According to r²SCAN, TlFeS2 (space group C2/m, monoclinic) (remark: without LO-TO splitting) has a highest phonon wavenumber at q = 0 (without LO–TO splitting) of 387 cm-1.